Calculations on KAlO2 (potassium aluminum oxide) (No. 122) (species: K) with r2SCAN yield an energy to give off solid K of 2.92 eV per K atom and a mass fraction released as K in the first step of 36.2 %.